Computed values

Mo3Si (Pm-3n), added In atom, having taken the site of one Si, which it pushed off by DFT-r2SCAN => Bader charge on In -0.10 e, magnetic moment on the In atom 0 μB, relaxation volume 28.3 Å^3, shortest In-Mo interatomic distance 2.67 Å, shortest In-Si interatomic distance 3.24 Å
RuAl (Pm-3m, #221), vacancy-assisted In migration, substitutional on the Ru site, paired with V_Ru by DFT-r2SCAN => Bader charge on In in the most stable configuration -0.34 e, m_In, lowest-energy state 0 μB, relaxation volume Ω_rel of the lowest-energy state 7.1 Å^3, minimum In-Al distance in the ground state 2.75 Å, minimum In-Ru distance in the ground state 2.87 Å